First-principles data

monoclinic InAl7N5As3 [Pm] by HSE => volume 15 Å³/atom
HgSc4As4S [R3m] by HISS => volume 28 Å³/atom